Relaxed structures from a DFT study of cyclo[CCHCHCHCHCH] adsorbed on Al/Ru-terminated RuAl(110)

They can include metastable forms and reference structures, such as a clean host or a free molecule. Learned potentials proposed many of the starting structures, and made any amorphous part.

A slab (Al32C6H5Ru32), relaxed in rev-vdW-DF2 with the first 32 atoms held:
75
Lattice="10.3674 0 0 -3.4558 9.7744 0 0 0 22.5" pbc="T T F"
Ru 0.864 1.222 6
Al 3.456 1.222 6
Ru 6.048 1.222 6
Al 8.639 1.222 6
Al 0 3.665 6
Ru 2.592 3.665 6
Al 5.184 3.665 6
Ru 7.776 3.665 6
Ru -0.864 6.109 6
Al 1.728 6.109 6
Ru 4.32 6.109 6
Al 6.912 6.109 6
Al -1.728 8.553 6
Ru 0.864 8.553 6
Al 3.456 8.553 6
Ru 6.048 8.553 6
Al 0 0 8.116
Ru 2.592 0 8.116
Al 5.184 0 8.116
Ru 7.776 0 8.116
Ru -0.864 2.444 8.116
Al 1.728 2.444 8.116
Ru 4.32 2.444 8.116
Al 6.912 2.444 8.116
Al -1.728 4.887 8.116
Ru 0.864 4.887 8.116
Al 3.456 4.887 8.116
Ru 6.048 4.887 8.116
Ru -2.592 7.331 8.116
Al 0 7.331 8.116
Ru 2.592 7.331 8.116
Al 5.184 7.331 8.116
Ru 0.854 1.222 10.232
Al 3.449 1.232 10.218
Ru 6.041 1.208 10.199
Al 8.651 1.222 10.229
Ru 7.751 3.638 10.173
Ru 2.57 3.678 10.227
Al 5.162 3.667 10.222
Ru -0.838 6.129 10.194
Al 1.753 6.115 10.225
Ru 4.342 6.112 10.226
Al 3.452 8.548 10.192
Al -1.743 8.55 10.197
Ru 0.864 8.565 10.195
Ru 6.044 8.555 10.226
Al 0.003 3.642 10.288
Al 6.919 6.137 10.258
Al 8.629 4.853 12.054
Al 5.129 0.012 12.343
Al 10.306 0.013 12.346
Al 1.736 2.424 12.313
Ru 4.315 2.439 12.311
Al 6.907 2.409 12.293
Al 3.449 4.905 12.332
Al 0.086 7.337 12.287
Al 5.258 7.324 12.341
Ru 2.65 7.372 12.296
Ru -0.914 9.737 12.29
Ru 4.276 9.746 12.285
Ru 6.045 4.876 12.358
Ru 9.483 2.461 12.515
Ru 0.848 4.897 12.456
Ru -2.483 7.338 12.464
C -1.792 5.947 13.897
C 7.769 4.771 14.049
H 6.651 4.912 14.244
C -0.35 5.788 14.234
C 8.339 3.444 14.368
C 0.228 4.503 14.525
C -0.617 3.309 14.554
H 0.142 6.668 14.667
H 7.674 2.719 14.848
H -0.252 2.454 15.13
H 1.153 4.472 15.109

A slab (Al32C6H5Ru32), relaxed in rev-vdW-DF2 with the first 32 atoms held:
75
Lattice="10.3674 0 0 -3.4558 9.7744 0 0 0 22.5" pbc="T T F"
Ru 0.864 1.222 6
Al 3.456 1.222 6
Ru 6.048 1.222 6
Al 8.639 1.222 6
Al 0 3.665 6
Ru 2.592 3.665 6
Al 5.184 3.665 6
Ru 7.776 3.665 6
Ru -0.864 6.109 6
Al 1.728 6.109 6
Ru 4.32 6.109 6
Al 6.912 6.109 6
Al -1.728 8.553 6
Ru 0.864 8.553 6
Al 3.456 8.553 6
Ru 6.048 8.553 6
Al 0 0 8.116
Ru 2.592 0 8.116
Al 5.184 0 8.116
Ru 7.776 0 8.116
Ru -0.864 2.444 8.116
Al 1.728 2.444 8.116
Ru 4.32 2.444 8.116
Al 6.912 2.444 8.116
Al -1.728 4.887 8.116
Ru 0.864 4.887 8.116
Al 3.456 4.887 8.116
Ru 6.048 4.887 8.116
Ru -2.592 7.331 8.116
Al 0 7.331 8.116
Ru 2.592 7.331 8.116
Al 5.184 7.331 8.116
Ru 0.864 1.211 10.207
Al 3.47 1.217 10.229
Ru 6.043 1.227 10.234
Al 8.636 1.228 10.222
Ru 2.564 3.637 10.188
Al -0.021 3.663 10.223
Ru 7.763 3.674 10.214
Ru -0.837 6.104 10.224
Ru 4.346 6.138 10.165
Al 6.93 6.106 10.239
Al -1.729 8.541 10.202
Ru 0.871 8.554 10.216
Al 3.443 8.551 10.219
Ru 6.049 8.563 10.192
Al 5.189 3.638 10.254
Al 1.729 6.125 10.275
Al 3.495 4.884 12.026
Al 5.136 0.004 12.343
Al 10.323 0.009 12.342
Al 1.728 2.434 12.311
Al 6.913 2.444 12.326
Ru 9.49 2.442 12.3
Al -1.725 4.892 12.327
Al 0.05 7.332 12.306
Ru -2.552 7.355 12.31
Al 5.244 7.369 12.292
Ru -0.902 9.744 12.281
Ru 4.268 9.758 12.3
Ru 6.029 4.897 12.375
Ru 4.288 2.443 12.508
Ru 0.881 4.856 12.467
Ru 2.689 7.306 12.484
C 3.074 5.803 13.906
C 4.276 4.957 14.028
H 5.259 5.497 14.195
C 2.926 2.889 14.36
C 4.197 3.548 14.429
C 1.68 3.754 14.359
C 1.829 5.183 14.383
H 2.818 1.963 14.93
H 0.848 3.329 14.926
H 1.143 5.787 14.984
H 4.988 3.137 15.061

A slab (Al32C6H5Ru32), relaxed in rev-vdW-DF2 with the first 32 atoms held:
75
Lattice="10.3674 0 0 -3.4558 9.7744 0 0 0 22.5" pbc="T T F"
Ru 0.864 1.222 6
Al 3.456 1.222 6
Ru 6.048 1.222 6
Al 8.639 1.222 6
Al 0 3.665 6
Ru 2.592 3.665 6
Al 5.184 3.665 6
Ru 7.776 3.665 6
Ru -0.864 6.109 6
Al 1.728 6.109 6
Ru 4.32 6.109 6
Al 6.912 6.109 6
Al -1.728 8.553 6
Ru 0.864 8.553 6
Al 3.456 8.553 6
Ru 6.048 8.553 6
Al 0 0 8.116
Ru 2.592 0 8.116
Al 5.184 0 8.116
Ru 7.776 0 8.116
Ru -0.864 2.444 8.116
Al 1.728 2.444 8.116
Ru 4.32 2.444 8.116
Al 6.912 2.444 8.116
Al -1.728 4.887 8.116
Ru 0.864 4.887 8.116
Al 3.456 4.887 8.116
Ru 6.048 4.887 8.116
Ru -2.592 7.331 8.116
Al 0 7.331 8.116
Ru 2.592 7.331 8.116
Al 5.184 7.331 8.116
Ru 0.865 1.232 10.193
Al 3.455 1.209 10.202
Ru 6.055 1.223 10.216
Al 8.627 1.22 10.218
Al -0.004 3.671 10.223
Ru 2.592 3.654 10.207
Al 5.198 3.661 10.229
Ru 7.771 3.67 10.235
Ru -0.877 6.118 10.214
Al 1.707 6.105 10.223
Ru 4.292 6.08 10.188
Al -1.71 8.549 10.24
Ru 0.891 8.546 10.224
Ru 6.074 8.581 10.166
Al 6.916 6.082 10.254
Al 3.457 8.569 10.274
Al 5.222 7.329 12.027
Al 0.061 0.037 12.293
Ru 2.632 0.024 12.31
Al 5.234 0.001 12.306
Ru 4.281 2.412 12.28
Al 6.862 2.448 12.343
Ru 9.45 2.426 12.3
Al 1.682 2.453 12.341
Al -1.726 4.887 12.327
Ru 0.851 4.886 12.3
Al 3.455 4.877 12.309
Al 0.001 7.335 12.327
Ru 7.754 7.339 12.376
Ru 6.014 4.886 12.508
Ru 2.609 7.301 12.466
Ru 4.417 9.751 12.484
C 4.8 8.248 13.906
C 6.002 7.4 14.03
H 6.983 7.939 14.205
C 4.649 5.334 14.361
C 5.92 5.991 14.431
C 3.404 6.202 14.358
C 3.554 7.63 14.383
H 4.538 4.407 14.929
H 2.57 5.776 14.923
H 2.868 8.235 14.983
H 6.712 5.579 15.062

A slab (Al32C6H5Ru32), relaxed in rev-vdW-DF2 with the first 32 atoms held:
75
Lattice="10.3674 0 0 -3.4558 9.7744 0 0 0 22.5" pbc="T T F"
Ru 0.864 1.222 6
Al 3.456 1.222 6
Ru 6.048 1.222 6
Al 8.639 1.222 6
Al 0 3.665 6
Ru 2.592 3.665 6
Al 5.184 3.665 6
Ru 7.776 3.665 6
Ru -0.864 6.109 6
Al 1.728 6.109 6
Ru 4.32 6.109 6
Al 6.912 6.109 6
Al -1.728 8.553 6
Ru 0.864 8.553 6
Al 3.456 8.553 6
Ru 6.048 8.553 6
Al 0 0 8.116
Ru 2.592 0 8.116
Al 5.184 0 8.116
Ru 7.776 0 8.116
Ru -0.864 2.444 8.116
Al 1.728 2.444 8.116
Ru 4.32 2.444 8.116
Al 6.912 2.444 8.116
Al -1.728 4.887 8.116
Ru 0.864 4.887 8.116
Al 3.456 4.887 8.116
Ru 6.048 4.887 8.116
Ru -2.592 7.331 8.116
Al 0 7.331 8.116
Ru 2.592 7.331 8.116
Al 5.184 7.331 8.116
Ru 0.871 1.224 10.216
Al 3.442 1.221 10.219
Ru 6.048 1.233 10.192
Al 8.638 1.21 10.202
Al 0.013 3.662 10.229
Ru 2.587 3.671 10.234
Al 5.179 3.672 10.222
Ru 7.775 3.654 10.207
Ru -0.893 6.081 10.188
Ru 4.306 6.119 10.214
Al 6.889 6.106 10.223
Ru 6.074 8.547 10.224
Ru 0.89 8.582 10.166
Al 3.473 8.55 10.239
Al 1.732 6.082 10.254
Al -1.728 8.569 10.275
Al 0.037 7.329 12.026
Al 0.049 0.001 12.306
Al 5.243 0.039 12.291
Ru 7.815 0.025 12.31
Al 1.678 2.45 12.342
Ru 4.265 2.428 12.3
Ru 9.463 2.413 12.28
Al 6.864 2.455 12.341
Al 3.456 4.888 12.326
Ru 6.033 4.888 12.3
Al 8.638 4.878 12.31
Al 5.184 7.337 12.327
Ru 2.571 7.342 12.375
Ru 0.832 4.888 12.508
Ru -2.576 7.3 12.466
Ru -0.768 9.752 12.483
C -0.378 8.253 13.906
C 0.823 7.405 14.028
H 1.806 7.944 14.199
C -0.53 5.34 14.362
C 0.741 5.997 14.429
C -1.775 6.206 14.359
C -1.625 7.635 14.381
H -0.639 4.413 14.93
H 7.759 5.784 14.928
H -2.312 8.241 14.979
H 1.532 5.584 15.06

A slab (Al32C6H5Ru32), relaxed in rev-vdW-DF2 with the first 32 atoms held:
75
Lattice="10.3674 0 0 -3.4558 9.7744 0 0 0 22.5" pbc="T T F"
Ru 0.864 1.222 6
Al 3.456 1.222 6
Ru 6.048 1.222 6
Al 8.639 1.222 6
Al 0 3.665 6
Ru 2.592 3.665 6
Al 5.184 3.665 6
Ru 7.776 3.665 6
Ru -0.864 6.109 6
Al 1.728 6.109 6
Ru 4.32 6.109 6
Al 6.912 6.109 6
Al -1.728 8.553 6
Ru 0.864 8.553 6
Al 3.456 8.553 6
Ru 6.048 8.553 6
Al 0 0 8.116
Ru 2.592 0 8.116
Al 5.184 0 8.116
Ru 7.776 0 8.116
Ru -0.864 2.444 8.116
Al 1.728 2.444 8.116
Ru 4.32 2.444 8.116
Al 6.912 2.444 8.116
Al -1.728 4.887 8.116
Ru 0.864 4.887 8.116
Al 3.456 4.887 8.116
Ru 6.048 4.887 8.116
Ru -2.592 7.331 8.116
Al 0 7.331 8.116
Ru 2.592 7.331 8.116
Al 5.184 7.331 8.116
Ru 0.861 1.214 10.236
Al 3.445 1.203 10.201
Ru 6.036 1.224 10.21
Al 8.625 1.228 10.21
Al 0.002 3.669 10.2
Ru 2.601 3.659 10.208
Al 5.187 3.668 10.217
Ru 7.766 3.668 10.188
Ru -0.873 6.123 10.226
Al 1.736 6.097 10.204
Ru 4.322 6.095 10.188
Ru 0.878 8.55 10.187
Al 3.47 8.551 10.201
Al 6.927 6.13 10.257
Al -1.719 8.568 10.295
Ru 6.075 8.553 10.259
Al 0.073 7.313 12.235
Ru 7.666 0.032 12.292
Al 10.205 0.129 12.324
Al 1.711 2.412 12.326
Ru 4.299 2.41 12.279
Al 6.869 2.468 12.347
Ru 9.44 2.536 12.286
Ru 0.903 4.851 12.294
Al 3.482 4.855 12.348
Ru 6.04 4.878 12.312
Al 8.624 4.907 12.286
Ru 2.637 7.298 12.288
Al 5.194 7.317 12.271
Al 1.697 9.734 12.332
Ru -0.804 9.769 12.476
Ru -2.526 7.329 12.609
C -3.034 9.13 14.034
C -1.04 7.369 14.41
C -1.737 9.713 14.44
C 6.952 7.84 14.549
C -0.662 8.8 14.54
H -0.228 6.64 14.565
C -2.359 6.907 14.756
H 5.919 7.584 14.804
H 1.737 0.901 14.957
H 0.254 9.038 15.087
H 7.836 5.909 15.167
